First-principles data

formula, space group, case, functional, remark, result
Mo3GeSi5, Imm2, -, v2-sregTM, -, D(E) averaged from about 0.2 eV below to about 0.2 eV above E_F 0.080 states/eV per atom
titanium telluride Ti2Te3, C2/m, "(100) facet, film 18.0 angstroms in thickness", PBEsol, -, D(E) averaged from about 0.2 eV below to about 0.2 eV above E_F 0.835 states/eV per atom
intermetallic RhPdNiAl, F-43m, -, PBEsol, -, D(E) averaged from about 0.2 eV below to about 0.2 eV above E_F 1.209 states/eV per atom; average Fermi velocity 1.574 10⁵ m/s; spin polarisation in the vicinity of the Fermi level -60.83 %; Hill shear modulus 59.36 GPa; VRH-averaged elastic modulus E 162.6 GPa; C11 231.3 GPa
intermetallic HfPtPd2, Cmcm, -, PBEsol, -, D(E) averaged from about 0.2 eV below to about 0.2 eV above E_F 0.236 states/eV per atom; Hill shear modulus 89.49 GPa; VRH-averaged elastic modulus E 236.4 GPa; Hill-averaged Poisson ratio 0.321; isotropic aggregate V_P 4.662 km/s; transverse elastic wave velocity in the polycrystal 2.395 km/s
(100)-oriented intermetallic VPd5 surface, Cmmm, film 7.7 angstroms in thickness, optPBE-vdW, -, D(E) averaged from about 0.2 eV below to about 0.2 eV above E_F 1.177 states/eV per atom; spin polarisation in the vicinity of the Fermi level 43.27 %; highest spin magnetic moment among all atomic sites 1.436 Bohr magnetons
intermetallic Co4Pt4Ni, I4/mmm, -, GAM, -, D(E) averaged from about 0.2 eV below to about 0.2 eV above E_F 1.037 states/eV per atom; spin polarisation in the vicinity of the Fermi level -68.00 %; highest spin magnetic moment among all atomic sites 2.027 Bohr magnetons
(110)-oriented intermetallic V5MoMn4 surface, P4/mmm, film 8.1 angstroms in thickness, HISS, -, D(E) averaged from about 0.2 eV below to about 0.2 eV above E_F 0.432 states/eV per atom
lanthanum platinum silicide La3Pt2Si4, C2/m, "(001) facet, film 8.3 angstroms in thickness", r2SCAN, -, D(E) averaged from about 0.2 eV below to about 0.2 eV above E_F 0.797 states/eV per atom
palladium nickel germanide PdNi2Ge2, Pm, -, r2SCAN+rVV10, -, D(E) averaged from about 0.2 eV below to about 0.2 eV above E_F 0.427 states/eV per atom
BaCu2In, P63/mmc, "(10-10) surface, 11.7 Å film", LDA, doubtful, D(E) averaged from about 0.2 eV below to about 0.2 eV above E_F 0.620 states/eV per atom
TiNi2Ga, P4/mmm, "(110) surface, 6.4 Å film", r2SCAN, doubtful, D(E) averaged from about 0.2 eV below to about 0.2 eV above E_F 0.825 states/eV per atom
intermetallic Sc3AuAl2, P4/mmm, -, HLE17, -, D(E) averaged from about 0.2 eV below to about 0.2 eV above E_F 0.913 states/eV per atom